First-principles data

Crystal, Symmetry, System, Theory, Result
hexagonal Nb₃AlC₂, P6₃/mmc, +1% biaxial strain in the (0001) plane, CHGNet 0.3.0 (machine-learned potential), atomic volume 13.8 Å³/atom
monoclinic In₂GaAlSe₆, Cm, -, MACE-MPA-0 (machine-learned potential), bulk elastic modulus 46 GPa